Simulation summary

When Mg4RhPt2Au (R-3m) is calculated with r²SCAN, the unscreened Drude plasma energy is 6.47 eV, the lowest unscreened intraband plasma energy over electric-field directions is 6.34 eV, the lowest plasmon energy is 15.10 eV, the localized surface plasmon resonance quality factor −ε_1/ε_2 at 633 nm is 0.62, the solar-weighted absorptance of an optically thick sample is 28 % and the daylight transmittance of a 10 nm film is 27 %.